Computed values

isomerization of the cyclic adsorbate cyclo[C(O)CCCHCHCHCHCH]* to ring-opened CCCHCHCHCHCHCO* on Cu(111) / r2SCAN+rVV10//rev-vdW-DF2 (remark: not checked against measurements) / ΔE_rxn (species adsorbed separately) 0.09 eV